| crystal | symmetry | functional | result |
|---|---|---|---|
| Ca2Pd3Ga4Al | P-4m2 | r²SCAN | unscreened plasma energy of free electrons 5.27 eV; least unscreened plasma energy over polarisations 3.34 eV; lowest plasmon 13.24 eV; plasmonic quality −ε1/ε2 at 633 nm 1.5; sunlight absorbed by an opaque piece 27 %; daylight through a 10 nm film 44 % |
| Ba3Mg4Au4 | Immm | r²SCAN | nearest neighbours (Mg–Au) 2.84 Å; nearest neighbours (Ba–Au) 3.28 Å |
| SrCd(SeO3)2 | P2_1/c | r²SCAN | mean Bader basin volume (Sr) 17.1 Å³; mean Bader basin volume (Cd) 15.9 Å³; mean Bader basin volume (Se) 17.1 Å³; mean Bader basin volume (O) 16.0 Å³ |
| SnP2O6F2 | P-3 | r2SCAN + SOC | r2SCAN gap with the coupling 5.44 eV |
| SrGdCuTe2S | Cmcm | r2SCAN+rVV10 shifted to the HSE06 gap | refractive index at 589 nm (along a) 2.95; refractive index at 589 nm (along b) 3.29; refractive index at 589 nm (along c) 3.13 |
| Mg2IrSi2 | P4/mbm | r²SCAN | plasma frequency 3.99 eV; rms Fermi velocity 8.50 ×10⁵ m/s; resistivity times mean free path 26.6 ×10⁻¹⁶ Ω m²; lowest plasma frequency 3.48 eV; highest plasma frequency 4.84 eV; resistivity times mean free path along best axis 18.3 ×10⁻¹⁶ Ω m² |
| C32H30Cl2N6Pd | C2 | r2SCAN+rVV10 | electrons per atom (filled shells, N 2p) 2.9; band centre from the valence band top (filled shells, N 2p) -5.90 eV; electrons per atom (filled shells, H 1s) 0.7; band centre from the valence band top (filled shells, H 1s) -5.74 eV; electrons per atom (filled shells, Pd 4d) 8.8; band centre from the valence band top (filled shells, Pd 4d) -1.42 eV |
| FrMgNiF6 | Imma | r2SCAN+U | net moment 0.00 μB per atom |
| SrCaGe2N4 | I-4 | r²SCAN | r2SCAN gap without the coupling 3.20 eV |
| CaBi2HfO6 | R3 | r²SCAN | elastic constant (C11) 137 GPa; elastic constant (C12) 93.1 GPa; elastic constant (C13) 29.6 GPa; elastic constant (C33) 92.5 GPa; elastic constant (C44) 28.7 GPa; elastic constant (C14) 12.4 GPa |
| Co2Zn3Si | Fd-3m | r²SCAN | volume 12.2 Å³ per atom |
| Au5In | C2/m | r²SCAN | interband ε2 (3 eV) 7.4; interband ε2 (5 eV) 4.8 |